Simulation summary

Task: estimate the MACE-MPA-0 (machine-learned potential) result for MnPt7 [I4/mmm].
Answer: ΔE_f -0.2 eV per atom

Task: estimate the HSE06 result for Pd5Cd [C2/m].
Answer: ΔE_f -0.3 eV per atom